Simulation summary

compound; space group; method; result; expt.
strontium bismuth oxide (Sr2Bi2O5); P2_1/m; HSE; "computed smallest direct gap 3.34 eV; ρ 6.47 g/cm3; E_compound − E_competing phases -29 meV atom⁻¹"; Sr2Bi2O5 (phase not stated): density = 6.628 g/cm³ (from XRD lattice parameters)
NaTaO2; P63/mmc; r²SCAN; computed smallest direct gap 1.92 eV; -
cesium lutetium titanium oxide (CsLuTiO4); P4/nmm; HSE; "computed smallest direct gap 3.60 eV; ρ 6.31 g/cm3; E_compound − E_competing phases 70 meV atom⁻¹"; -
Mo2O4F; C2/c; r2SCAN+U; computed smallest direct gap 2.30 eV; -
thallium silver gallium fluoride (Tl2AgGaF6); R3; HSE; computed smallest direct gap 4.89 eV; -
NiMn2VO6; P1; r2SCAN+rVV10; computed smallest direct gap 0.15 eV; -
Lu2AgNbO6; Pnnm; HSE; computed smallest direct gap 3.97 eV; -
thallium aluminum telluride (TlAlTe2); I4/mcm; r2SCAN+rVV10; computed smallest direct gap 0.88 eV; -
Sr3Ta2O8; R-3m; HSE; "computed smallest direct gap 5.74 eV; ρ 6.05 g/cm3; E_compound − E_competing phases 86 meV atom⁻¹"; -
LuO(OH); Pnma; HSE; computed smallest direct gap 5.58 eV; -
YOBr; P4/nmm; HSE; computed smallest direct gap 5.70 eV; -
O3-NiO2; -; r²SCAN; computed smallest direct gap 1.68 eV; -
lithium niobium oxide (LiNbO3); P-3; HSE; "computed smallest direct gap 5.59 eV; ρ 4.24 g/cm3; E_compound − E_competing phases 110 meV atom⁻¹"; LiNbO3 (R3c): smallest direct gap = 4.3 eV (single crystal, 298 K, direct transition), density = 4.64 g/cm³ (298 K)
copper magnesium fluoride (Cu2Mg5F12); C2/m; HSE; computed smallest direct gap 3.20 eV; -
Li3AlSiO5; Pna2_1; HSE; computed smallest direct gap 6.44 eV; -
barium titanium tin sulfide (Ba2TiSnS6); P-3m1; HSE; computed smallest direct gap 1.51 eV; -
cesium silver scandium iodide (Cs2AgScI6); Fm-3m; HSE; computed smallest direct gap 3.11 eV; -
CuZn2GaTe4; I-42m; HSE; computed smallest direct gap 1.77 eV; -
LiMgAlF6; P312; HSE; computed smallest direct gap 10.30 eV; -
ThReO4(PO4); I-4m2; HSE; computed smallest direct gap 3.76 eV; -
barium cadmium chloride (BaCdCl4); I4_1/a; HSE; computed smallest direct gap 5.51 eV; -
Ge7Te2I10; P-3m1; HSE; computed smallest direct gap 0.85 eV; -
FeSb2O6; P1; r2SCAN+U; computed smallest direct gap 0.31 eV; -
rubidium potassium oxide (RbKO); P4/nmm; HSE; computed smallest direct gap 3.21 eV; -